Within PBEsol on HSE06 geometries, the Ga<sub>Al</sub>-V<sub>O</sub> complex in theta-Al<sub>2</sub>O<sub>3</sub> [C2/m] (charge -1, spin 1/2, on the Al site with 4 O at a mean 1.77 Å and the O site with 3 Al at a mean 1.79 Å, about C1 symmetry, nucleus: O with 3 Al at 1.88 to 1.94 Å and 1 Ga at 1.99 Å, 4.54 Å from the atom with the most spin) is found to have an isotropic ¹⁷O hyperfine constant A<sub>iso</sub> of -57.3 MHz, a ¹⁷O anisotropic HFCC A<sub>aniso</sub> (A∥ = A<sub>iso</sub> + 2A_aniso) of -6.57 MHz, a ¹⁷O quadrupolar coupling constant C<sub>Q</sub> of -0.71 MHz and an atomic spin population (Voronoi partitioning) of 0.046 electrons.
Within hybrid DFT (HSE06), Ir on C's site in C [Fd-3m] (charge 0, spin 1/2, about C3v symmetry, nucleus: Ir with 12 C at 1.84 to 2.58 Å, part of the defect and with the most spin) (remark: transition-metal guests' couplings missed their lab check; much of the isotropic part may be the PAW potential's error; the PAW potential made test molecules' isotropic parts too large; the orbital term is left out, and may be large; the isotropic part lacks core polarization; in a test radical the isotropic part was over 25% off the all-electron value) is found to have a ¹⁹³Ir isotropic hyperfine parameter a of 2.85 MHz.